Simulation summary

Formula & Case & Functional & Remark & Result \\
\hline
hexagonal Ti$_5$Si$_3$ & at the r2SCAN equilibrium geometry & HSE06 + Boltzmann transport with a constant mean free path & the same calculation in r2SCAN missed its lab check & ordinary weak-field Hall coefficient at 295 K (negative if electron-like) (field along a) 1.47 ×10⁻¹⁰ m³/C; ordinary weak-field Hall coefficient at 295 K (negative if electron-like) (field along c) 6.44 ×10⁻¹⁰ m³/C; ordinary weak-field Hall coefficient at 295 K (negative if electron-like) (averaged over directions) 3.13 ×10⁻¹⁰ m³/C \\
bixbyite In$_2$O$_3$ & N$_{O}$-H$_{i}$ pair, energetically preferred configuration in each charge state & DD-r²SCAN & not checked against measurements & lowest principal value of the elastic dipole (positive if it expands the crystal) (charge 0) 3.1 eV; middle principal value of the elastic dipole (positive if it expands the crystal) (charge 0) 3.9 eV; highest principal value of the elastic dipole (positive if it expands the crystal) (charge 0) 5.0 eV \\